Al4AuPd, thin (101)-oriented layer, ~14 Å slab cut parallel to the {111} planes of the cubic parent structure | DFT-PBEsol | work function φ: 4.37 eV
Ac2S2Te (P-3m1, no. 164) | r²SCAN+D4 | orientationally averaged effective hole mass (harmonic average): 0.549 m_0
Tl2Se3 (C2/c, no. 15), (010) surface, slab thickness = 9.4 Å | DFT-r2SCAN | average distance from each atom to its closest neighbor: 2.715 Å | slab thickness between the outermost nuclei: 7.548 Å | minimum distance between any two atoms: 2.377 Å
ramsdellite TiO2 (Pnma, no. 62), Ce on the Ti site (Ce_Ti), 1 in every 8 substituted | GAM | ΔE_sub: 0.13 eV
Al4SrO7 (C2/c, no. 15), Ag on the Sr site (Ag_Sr), 1 in every 4 substituted | MACE-MPA-0 (machine-learned potential) | ΔE_sub: 6.53 eV
NaLiBe2As2 (P-3m1) | DFT-r2SCAN | mean atomic volume: 17.1 Å³ per atom
Mn2Ge (P63/mmc) | DFT (LDA) | DOS within ~0.2 eV of EF: 1.095 states/eV per atom | spin polarization near the Fermi level: -16.39 % | maximum spin magnetic moment on a single atom: 1.811 μ_B
GaMgPd4Y6 (I4/mmm, no. 139) | DFT-PBEsol | bulk modulus: 75 GPa
PbF3 (Fm-3m, no. 225), (001) surface, slab thickness = 13.5 Å | DFT-HSE06 | ionization potential: 9.24 eV
VMnMgP2O8F2 (P-1, no. 2), neutral vacancy on the F sublattice (v_F), supercell size: 30 atoms, reference: pure elements | DFT-PBEsol | energy of formation: 4.92 eV
Mg4Au3In (R-3m) | DFT-r2SCAN | computed Eg: 0.00 eV
Al2BaGe2 (I4/mmm, no. 139), (101) surface, slab thickness = 8.1 Å | DFT-r2SCAN | work function φ: 3.95 eV
ordered Nb3Al0.5Ga0.5 (Pm-3, no. 200) | PET-MAD-S 1.6 (machine-learned potential) | formation energy referenced to the Pm-3n phases of Nb3Al and Nb3Ga: 0.135 meV/atom
GaAlIn2SSe3 (Pm, no. 6) | DFT (LDA) | orientationally averaged effective hole mass (harmonic average): 0.275 m_0
MnPd9Au2 (P4/mmm) | DFT-r2SCAN | DOS within ~0.4 eV of EF: 0.920 states/eV per atom | spin polarization near the Fermi level: -15.75 % | maximum spin magnetic moment on a single atom: 4.267 μ_B
NbHf2C3 (I4/mmm, no. 139), neutral antisite Nb on the Hf sublattice (Nb_Hf), periodic cell with 30 atoms | DFT-HSE06 | DOS within ~0.4 eV of EF: 0.202 states/eV per atom